cubic La₁₂Co₆Ge [Im3̄] | r²SCAN (remark: the magnetic order is undecided) | net magnetic moment μ: 0.03 μB per atom
In4SnO7 [Pmn21] | r²SCAN | net magnetic moment μ: 0.00 μB per atom
Li2BeI4 [I-42m] | r²SCAN+rVV10 | net magnetic moment μ: 0.00 μB per atom
hexagonal MnRu₃ [P6₃/mmc] | r²SCAN | net magnetic moment μ: 0.29 μB per atom
tetragonal CaMn₂F₆ [P4₂/mnm] | r²SCAN+U | net magnetic moment μ: 0.00 μB per atom
AuAl [Pnma] | r²SCAN | net magnetic moment μ: 0.00 μB per atom
cubic MgZn₃Se₄ [P4̄3m] | r²SCAN | net magnetic moment μ: 0.00 μB per atom
tetragonal TiMnPt₂ [P4/mmm] | r²SCAN | net magnetic moment μ: 0.73 μB per atom
tetragonal gold(I) chloride [I4₁/amd] | rev-vdW-DF2 | net magnetic moment μ: 0.00 μB per atom
CaSn4Te5 [I4/mmm] | r²SCAN+rVV10 | net magnetic moment μ: 0.00 μB per atom
orthorhombic Pr₃Pd₂Ge₃ [Cmcm] | r²SCAN (remark: 4f moments left out) | net magnetic moment μ: 0.00 μB per atom
triclinic YAsS₄ [P1̄] | r²SCAN+rVV10 | net magnetic moment μ: 0.00 μB per atom
thiospinel magnesium thiochromite | r²SCAN+rVV10 | net magnetic moment μ: 0.86 μB per atom
orthorhombic Nd₃Bi₇ [Immm] | r²SCAN+rVV10 (remark: 4f moments left out) | net magnetic moment μ: 0.00 μB per atom
triclinic In₂O(PO₄) [P1̄] | r²SCAN | net magnetic moment μ: 0.00 μB per atom
orthorhombic Y₂P₄O₁₃ [C222₁] | r²SCAN | net magnetic moment μ: 0.00 μB per atom